DFT results

C1 Hf1 N1 V1 (P4/mmm) / PW91 (remark: doubtful) / electronic density of states near the Fermi level (within about 0.4 eV): 0.637 states/eV per atom
Sc (Fm-3m) / r²SCAN / electronic density of states near the Fermi level (within about 0.4 eV): 1.794 states/eV per atom